Simulation summary

## wurtzite ZnO [P63mc], Ag on Zn's site next to Si on Zn's site, charge +1, atom: Ag with 4 O at 2.21 to 2.44 Å, part of the defect
HSE06 ΔSCF on r2SCAN geometries results
remark: such values missed their lab check, which had only other elements
Ag 3d XPS chemical shift vs. Ag on the Zn site (q = -1): 1.02 eV